Simulation summary

Task: estimate the PBEsol ΔSCF on r2SCAN+rVV10 geometries result for a surface Cu atom (bonded to 9 Cu, and to Sb of the adsorbate; level with the adsorbate-free surface's top heavy atom; one of 3 alike) beside intact adsorbed SbMe3 on adsorbate-free Cu(111) (1.14 nm⁻² coverage) (remark: its lab check passed, but had no case like this).
Answer: Cu 2p3/2 binding energy (referenced to the Fermi level, calibrated to one measured line) 932.84 eV and ΔE_B(Cu 2p3/2) relative to the substrate line 0.03 eV